First-principles data

MgCd3S4 (space group R3m, #160), -4.5% biaxial strain parallel to (10-10)
functional: mBEEF
energy relative to the unstrained structure: 29.38 meV/atom
average in-plane normal stress (+ tensile, − compressive): -3.962 GPa

In3AlP3Sb (space group Cm, #8), cell parameters taken from Ga3AlP3Sb
functional: r²SCAN
calculated direct band gap: 0.953 eV

Mg4STe3 (space group R3m, #160)
functional: GGA-PBEsol
calculated direct band gap: 1.737 eV

Ba2BeN2 (space group I4/mmm, #139), uniaxial [100] strain of +1.5%
functional: GGA-PBEsol
mean atomic volume: 19.9 A^3/atom

NaAlS2 (space group C2/c)
functional: GGA-PBEsol
mean atomic volume: 21.3 A^3/atom

Rh3Ag2Sb (space group P-3m1, #164), -2.4% biaxial strain parallel to (0001)
functional: GGA-PBEsol
density of states within about 0.2 eV of the Fermi energy: 0.833 states/eV per atom
energy relative to the unstrained structure: 21.37 meV/atom
average in-plane normal stress (+ tensile, − compressive): -9.478 GPa

CaSeO4 (calcium selenate) (space group I-4, #82)
functional: GGA-PBEsol
mean atomic volume: 25.3 A^3/atom

Ti4Nb3MoN4 (space group I4mm)
functional: BEEF-vdW
E_form: -0.98 eV/atom